Q: What does SCAN+rVV10 give for MgMn2SSe2 [Imm2] (remark: not the ground state; doubtful: it includes the strain energy of another functional's geometry)?
A: The ΔHf is -1.07 eV per atom.

Q: What does rVV10 give for MnGeS4 [C2/m]?
A: The ΔHf is -0.51 eV per atom.

Task: estimate the r²SCAN result for BaYCu2Ge2 [P-3m1].
Answer: cell length a 4.349 Å, unit cell dimension c 8.125 Å, calculated density 6.221 g/cm3 and mean nearest-neighbour distance 2.745 Å

Task: estimate the SevenNet-0 (machine-learned potential) result for TiAg6Al5 [Cmmm] (+1.5% biaxial strain in the (001) plane, other dimensions held).
Answer: strain energy 4.647 meV/atom and average of the two in-plane principal stresses (tension taken as positive) 2.828 GPa